DFT results

With r²SCAN+rVV10, we obtain for monoclinic antimonyl chloride in No. 12 a hole mass (at 2° from a) of 0.62 m_e, a hole mass (along b) of 1.1 m_e and a hole mass (at 2° from the normal to the ab plane) of 18 m_e.